{"compound": "Hf₂IrAl₃", "space_group": "P6₃/mmc, No. 194", "method": "r2SCAN meta-GGA", "C_abs/V of a small sphere in water (400–700 nm) [μm²/μm³]": 14, "C_abs/V of a small sphere in water (700–1350 nm) [μm²/μm³]": 5.1}
{"compound": "Tl₂RuBr₆", "space_group": "P4/mnc, No. 128", "method": "r²SCAN+rVV10", "atomic volume [Å^3/atom]": 29.1}